1. step in which adsorbed CH$_3$C(C)NCHC and adsorbed O react to give adsorbed CH$_2$C(C)NCHC and adsorbed OH on Ni(111): RPBE//rev-vdW-DF2 (remark: not checked against measurements) reaction energy (each species adsorbed separately) 1.28 eV
2. TaSe3 (space group P21/m), r2SCAN structure, axes b < a < c: PBEsol + Boltzmann transport with a constant mean free path (remark: the same calculation in r2SCAN missed its lab check; without dispersion, so weakly bound layers or chains may lie too far apart; the mean Hall coefficient's sign depends on the scattering that is assumed; so anisotropic that a polycrystal's value can lie far from the mean) apparent carrier density from the size of the mean Hall coefficient at 295 K 0.142 ×10²² cm⁻³, Hall mobility at 295 K per nm of mean free path 4.60 cm²/(V s)